First-principles data

OH-terminated amorphous HfO2 (6.7 OH nm⁻²), MoCl5 adsorbed on a full inhibitor layer of acetic acid (bound by AcOH + OH* → C2H3O2* + H2O; 6.7 per nm²), less one molecule per cell,, surface cell area 1.19 nm² by rev-vdW-DF2//r2SCAN+rVV10 (remark: not checked against measurements; includes a rearrangement of the surface; one patch of a glass that a learned potential made) -> molecular adsorption energy (negative if bound) -1.21 eV
Mo(110) (clean surface), bis(diethylamino)silane adsorbed on a full inhibitor layer of (dimethylamino)trimethylsilane (bound by SiMe3(NMe2) → SiC5H14N* + ½ H2; 2.0 per nm²), surface cell area 1.54 nm² by r2SCAN+rVV10 (remark: not checked against measurements) -> molecular adsorption energy (negative if bound) -0.59 eV